At the r2SCAN+rVV10 level, Na$_4$Be$_3$Si$_3$As$_2$ [Pmm2] shows a density of 2.53 g/cm³, an energy above competing phases of 58 meV/atom and a cohesive energy of 3.32 eV/atom.